Calculated properties

With rVV10, we obtain for an ultrathin sheet of TaPdNiTe3 (P2_1/m, monoclinic) (2 ML) an energy of cleavage of 0.5 J/m².